[HSE06] N_O in amorphous In-Ga-Zn-O (In:Ga:Zn = 1:4:1), in place of an O atom that had three Ga nearest neighbors at 1.81, 1.93 and 1.94 Å (remark: a learned potential made the glass; not checked against measurements, and a related check on crystals missed; a single hole may be bound too weakly; one site in one model; includes a lasting rearrangement of the glass): transition level below conduction band (0/-1) = 1.72 eV, transition level above valence band (0/-1) = 1.48 eV
[r2SCAN+rVV10] otherwise H-passivated Si(001)-2×1 surface with non-rebonded SB steps, reaction Ge2H6(g) → Ge2H5* + H* (dissociative adsorption) at two neighbouring atoms of a step's edge (bare Si and bare Si), A = 4.73 nm² per surface cell: Ge-Si distance at the transition state (a bond that the reaction forms) = 3.38 Å, H-Si distance at the transition state (a bond that the reaction forms) = 1.67 Å, Ge-H distance at the transition state (a bond that the reaction breaks) = 1.76 Å, lower bound on the transition state's imaginary frequency = 60 cm-1
[LAK on r2SCAN geometries] amorphous In-Ga-Zn oxide (In:Ga:Zn = 1:3:6), Ga atom (bonded to 4 O; 3.02 Å from the defect) at an O vacancy (charge +2; the missing O was bonded to 1 In and 3 Zn; nearest metals Zn at 2.2 Å, In at 2.4 Å, Zn at 2.8 Å, Ga at 3.0 Å and Zn at 3.0 Å) (remark: such values missed their lab check; a learned potential made the glass; the sign means little, as η is near 1): quadrupole coupling C_Q of ⁷¹Ga = -9.1 MHz
[PBE0-D3(BJ)//ωB97X-D3(BJ)] Ni⁺ production in the gas phase through e⁻ + NiBr → Ni⁺ + Br + 2e⁻ (remark: not checked against measurements; includes a large, rough spin-orbit shift): thermochemical threshold energy at 0 K = 11.14 eV
[ωB97M-V//ωB97X-D3(BJ)] gaseous NiCl(NH2), name: amidochloronickel: ground-state spin multiplicity = 3
[r2SCAN-D4/SMD//B3LYP-D4] hydrolysis of the Ga–P bond in the GaP cluster model Ga(OH)2(H2O)-PH2 by H2O in aqueous solution, hydrolytic cleavage in neat water with 3 additional explicit waters (remark: this method missed its lab check; includes the metal's uptake of water; the metal may hold too few waters): Gibbs energy of the reactant complex relative to the separated reactants (25 °C) = -16.8 kJ/mol, Gibbs energy of the first transition state relative to the separated reactants (H transfer, 25 °C) = 38.2 kJ/mol, Gibbs energy of the intermediate relative to the separated reactants (with the bond whole and no new group other than water on the metal, 25 °C) = -2.9 kJ/mol, Gibbs energy of the product complex relative to the separated reactants (25 °C) = -16.3 kJ/mol
[r2SCAN on r2SCAN+rVV10 geometries] phosphosilicate glass with one P to eight Si (modelled as Si32P4O74), reaction P=O + HF → P(F)-OH of one molecule with one P=O bond, at one 1.46 Å bond picked for a low transition state, with the attacked P bonded to 4 O, and the double bond's O to 1 P (remark: the same calculation in r2SCAN+rVV10 missed its lab check on reaction energies; the glass is a bond-switching model): reaction energy (from the free gas and the empty glass, negative if favourable) = -0.03 eV
[RPBE ΔSCF on r2SCAN+rVV10 geometries] Ru(0001) slab with an ordered (2×2) overlayer of O adatoms in threefold hcp positions (¼ monolayer), C atom (in C10H9Ru; bonded to H, 2 C and Ru; one of 8 alike) of the adsorbed product of the step RuCp2 → C10H9Ru* + H* (RuCp2 dissociates at a C-H bond of a ring), surface coverage 0.99 nm⁻² (remark: its lab check passed, but had no case like this; the product may have lower forms; the hole is probably overscreened in this small cell; a charge-transfer final state, so the main line may lie higher): core-level C 1s binding energy (from the Fermi level, calibrated to one measured line) = 284.79 eV
[rev-vdW-DF2] SiF3 on the (110) surface of molybdenum precovered with 14.3 silicon atoms per nm², in-plane cell area 1.12 nm²: net Bader charge on the adsorbate = -0.18 e, work function change on adsorption = 0.33 eV, highest harmonic wavenumber of the adsorbate = 903 cm-1
[r²SCAN] Mg-doped polar orthorhombic Hf0.5Zr0.5O2 (Pca2₁) with Mg on 3.12% of cation sites and charge-compensating vacancies on 1.56% of O sites, (001) layer biaxially strained by -3%, one Zr16Hf15MgO63 quasirandom cell, no configurational averaging (remark: not checked against measurements): theoretical band gap (counting any defect levels) = 4.2 eV
[ωB97X-D3(BJ)] gas-phase oxidative addition Ir(C2H4)Cp + CH3OH → IrH(C2H4)(CH3O)Cp: Hirshfeld charge on the Ir in the product = 0.24 e
[PBEsol on r2SCAN geometries] scandium trialuminide (Pm-3m, cubic), substitutional Ti on the Sc site at a superlattice intrinsic stacking fault on the (111) plane, displacement vector 1/3[-1-12] (remark: not checked against measurements; the reference site may not be converged): segregation energy (on the site nearest the fault plane, negative if bound) = 0.037 eV, segregation energy (on the lowest site near the fault, negative if bound) = -0.011 eV
[rev-vdW-DF2//r2SCAN+rVV10] fivefold-coordinated site on the α-AlF3 (01-12) surface, reaction Al(acac)3* → Al vacancy + Al(acac)3(g) at a top Al atom (originally bonded to 5 F), surface area of 1.92 nm² per cell (remark: not checked against measurements; a state may be metastable): desorption energy of the etch product = 3.06 eV
[PBEsol + Boltzmann transport] fcc Ir(110) with one adsorbed F atom per cell, 125 Å² surface cell (remark: the same calculation in r2SCAN missed its lab check): diffuseness 1 - p of electron scattering (share of drift momentum lost, 0 if specular) = 0.548, added resistivity times thickness per surface of a thick film (averaged over current directions) = 3.81 μΩ cm nm, added resistivity times thickness per surface of a thick film (current along [1-10]) = 2.85 μΩ cm nm, added resistivity times thickness per surface of a thick film (current along [001]) = 4.77 μΩ cm nm, diffuse-scattering cross-section per defect = 7.5 Å², rise in resistivity times thickness over the clean surface's, scaled to one defect per nm² = 0.52 μΩ cm nm
[r2SCAN on r2SCAN+rVV10 geometries] a free-standing (110) film of 6 cation layers cut from monoclinic (P21/c) Hf0.5Zr0.5O2, Hf and Zr in alternate planes, bare (remark: not checked against measurements): surface energy (mean of both faces) = 1.6 J/m², energy relative to the bulk monoclinic (P21/c) phase = 621.8 meV per cation, energy of the crystal that it was cut from relative to the bulk monoclinic (P21/c) phase = 0.3 meV per cation, magnitude of the difference between its faces' vacuum levels = 0.02 eV
[r²SCAN] amorphous 2:1:2 indium-gallium-zinc oxide, In atom (bonded to 6 O at 2.11 to 2.26 Å), quenched, defect-free, sample ID 4 (remark: such values missed their lab check, which had only other elements; a learned potential made the glass): quadrupole coupling C_Q of ¹¹⁵In = -54 MHz, field-gradient asymmetry η = 0.61
[transition-state theory on rev-vdW-DF2//r2SCAN+rVV10] Si(001)-(2×1):H surface, apart from the reacting sites, reaction SiH2Cl2(g) → SiH2Cl* + Cl* (dissociative adsorption; SiH2Cl goes to the As atom and Cl to the Si atom) at the two atoms of one dimer (bare Si and bare As), A = 2.36 nm² per surface cell (remark: r2SCAN+rVV10 missed its lab check on barriers; a barrierless path may exist; a lower path may exist): log10 of the rate of crossing the barrier in s⁻¹ (from the gas at 1 Torr, per free site, 400 °C) = -1.8, log10 of the rate of crossing the barrier in s⁻¹ (from the gas at 1 Torr, per free site, 600 °C) = -1.0, log10 of the rate of crossing the barrier in s⁻¹ (from the gas at 1 Torr, per free site, 800 °C) = -0.5, log10 of the rate of crossing the barrier in s⁻¹ (from the gas at 1 Torr, per free site, 1000 °C) = -0.1, log10 of the rate constant of crossing the barrier in s⁻¹ (from the adsorbed state, 400 °C) = 7.3, log10 of the rate constant of crossing the barrier in s⁻¹ (from the adsorbed state, 600 °C) = 8.3
[r2SCAN+rVV10] zincblende Ga0.75Sc0.25N with 16.7% B cation substitution, relaxed lattice parameters and positions (zero stress), one Ga28Sc12B8N48 SQS, no configurational averaging (remark: not checked against measurements): energy relative to the wurtzite phase = 27.6 meV per formula unit
[LDA] wurtzite Ga0.75Sc0.25N with charge-compensating vacancies on 4.17% of cation sites and 4.17% of N sites, fully relaxed, single Ga34Sc12N46 SQS, single domain (remark: not checked against measurements): piezoelectric constant e33 = 0.84 C/m², piezoelectric constant e31 = -0.95 C/m², piezoelectric constant e15 = -0.56 C/m², piezoelectric constant e31,f of a clamped film = -1.26 C/m²
[PBEsol on r2SCAN geometries] clean Pt(111), one impact of a neutral 4 eV Xe atom, target at 0 K, bombarded at 45° to the normal, line of incidence 1.59 and 1.69 Å from two Pt atoms in the top surface plane, when the incident particle experiences the largest force (remark: not checked against measurements; one trajectory, not a mean): potential energy (relative to the slab at rest and the projectile far away) = 1.07 eV
[r2SCAN with half a core hole] amorphous In-Ga oxide (In:Ga = 1:1), O atom (neighbours Ga at 1.88 Å (which has 5 O), Ga at 2.05 Å (5 O), In at 2.10 Å (5 O), In at 2.37 Å (6 O)), defect-free, quenched sample 3, 1 eV broadening, energy scale calibrated to ZnO's measured peak (remark: not checked against measurements; a learned potential made the glass): peak cross-section of the O K-edge absorption (1st of 3 peaks) = 1.19 Mb, peak cross-section of the O K-edge absorption (2nd of 3 peaks) = 1.02 Mb, peak cross-section of the O K-edge absorption (3rd of 3 peaks) = 0.53 Mb
[LDA] TiO2 in its rutile form, C2/m phase in a (111) film, misfit strain u_m = -1%, referred to ideal rutile axes a ≤ b (remark: not checked against measurements): lattice constant a = 4.518 Å, lattice constant b = 4.518 Å, lattice constant c = 2.923 Å, volume per formula unit = 29.84 Å³, largest deviation of a cell angle from 90° = 0.7 degrees
[RPBE//rev-vdW-DF2] the reaction SiCl2SiCl3* → SiCl3* + SiCl2* on Si-terminated PtSi(011) (axes b < a < c) (remark: the saddle is mainly another motion than the bond's breaking; further bonds break past the saddle): activation barrier from the adsorbed reactant = 1.00 eV
[r2SCAN+rVV10] hydroxylated m-ZrO2(-111), bridging OH coverage 4.5 nm⁻², reaction HfI4 → HfI3* + I*, A = 1.33 nm² per cell (remark: this method missed its lab check on barriers; includes a rearrangement of the surface): activation barrier (from the adsorbed state) = 0.47 eV
[r2SCAN+rVV10//rev-vdW-DF2] cobalt disilicide (100) surface (Fm-3m, cubic), outer planes as cut: Co/Si2/Co/Si2 at depths of 0.0/1.3/2.7/4.0 Å (remark: not checked against measurements): surface energy (at mid-range chemical potentials) = 3.4 J/m²
[rev-vdW-DF2] sublimation 1/2 Cu2(C15H28N3)2(s) → CuC15H28N3(g) (C15H28N3 has SMILES CN(C)C(=NC1CCCCC1)[N-]C1CCCCC1), crystalline molecular solid, P-1 symmetry, primitive-cell Z = 2 (remark: this method missed its lab check on differences between like compounds; this functional's sublimation energies depend on the pseudopotentials): static sublimation energy (no vibrations) = 323.9 kJ/mol, sublimation enthalpy at 298 K (estimated as the static energy minus 2RT) = 318.9 kJ/mol
[scalar-relativistic PBE0] free pair of neutral neon and tantalum atoms, lowest state found, head-on (180° c.m. scattering), c.m. energies (remark: not checked against measurements; lacks spin-orbit coupling, which matters here): distance of closest approach (at 1 eV) = 2.032 Å, distance of closest approach (at 3 eV) = 1.747 Å, distance of closest approach (at 10 eV) = 1.466 Å, distance of closest approach (at 30 eV) = 1.215 Å, distance of closest approach (at 100 eV) = 0.939 Å, distance of closest approach (at 300 eV) = 0.715 Å
[PBE0-D3(BJ)//ωB97X-D3(BJ)] gas-phase dissociation Rh(MeCp)(C4H6) → Rh(C4H6) + MeCp, ligand: butadiene (remark: not checked against measurements): bond dissociation energy at 0 K = 4.28 eV
[PBE0-D3(BJ)//ωB97X-D3(BJ)] dissociative electron capture by gaseous W(O)H2 to give WH2⁻ and atomic oxygen (remark: not checked against measurements): thermochemical threshold energy at 0 K = 6.62 eV
[DLPNO-CCSD(T)/CBS//B3LYP-D4 plus ωB97M-V/SMD solvation] reaction CH3C(O)OOH + Si(OH)3(CH3) → CH3COOH + Si(OH)3(OCH3) in aqueous solution, 1 mol dm⁻³ in pure water, undissociated forms, no explicit solvent (remark: checked against only a few measurements): Gibbs energy of reaction at 25 °C = -336.8 kJ/mol
[PBEsol] amorphous SiO2 with 4.1 OH per nm², band of the Si-O stretch of O bonded to Hf and Si (mixed with the antisymmetric Hf-O stretch of O bonded to Hf and Si; the 3rd highest in wavenumber of 3 such; one mode per cell) at the reacting site after the step O-H* + (O)2HfCl2* → (O)3HfCl* + HCl (earlier: HfCl4 binds at O-H and loses Cl as HCl, then the grafted group loses Cl as HCl to another O-H), 1.5 nm² cell (remark: such values missed their lab check in r2SCAN+rVV10; one small patch, and a learned potential made the glass; the product may have lower forms): harmonic wavenumber = 905 cm-1
[LDA on r2SCAN geometries] gallium(III) antimonide (F-43m, cubic), shear displacement of 1/2[1-10] across the (111) slip plane, shuffle set, 2% biaxial tensile strain in the slip plane (remark: not checked against measurements): unstable stacking fault energy (relaxed only along the normal) = 944 mJ/m²